First-principles data

Within vdW-DF-cx, PtPdNi4 (F-43m) (remark: doubtful) is found to have a net magnetic moment μ of 0.50 Bohr magnetons per atom.

Within r2SCAN+D3(BJ), Ba2GaTaO6 (Fm-3m) is found to have a static dielectric constant of 26.5.

KRbLi2Te2 (P4mm) was studied in GW (G0W0 from r2SCAN), where its calculated electronic band gap equals 3.98 eV.

Within r²SCAN, Nb2AlC (R-3m) is found to have an E_form of -0.51 eV/atom.